DFT results

We ran HSE06 on triclinic C5H4O2N4 [#2] and found that its theoretical E_g (direct) is 3.18 eV.

We ran r2SCAN on hexagonal HfTaAlC [#187] and found that its magnetization M is 0.00 μ_B/atom.

When Sn3Si [P-4m2] is calculated with r2SCAN+rVV10, the density is 5.20 g cm⁻³, the ΔE vs. competing phases is 107 meV per atom, the atomization energy per atom is 3.70 eV/atom and the electronic density of states at the Fermi level N(E_F) is 0.00 per eV per atom.

We ran r2SCAN on a neutral O vacancy in rhombohedral Li4CuAl3O8 [#166] (O-rich) and found that its ΔE_f is 3.31 eV.

When trigonal PdTeSe [#156] (scheme: MBD-FI, parts: layers) is calculated with HSE06 without dispersion (on r2SCAN+rVV10's structures), the HSE06 exfoliation energy without dispersion correction is 15.9 meV Å⁻².

We ran r2SCAN on monoclinic Sc4O [#10] and found that its volume per atom is 19.2 Å3/atom.

When the (210) surface of CaRh2Sn [Fm-3m] is calculated with r2SCAN, the work function φ is 3.21 eV.

When monoclinic Ge2VO6(100) [#15] is calculated with r2SCAN, the surface energy is 0.46 J/m2.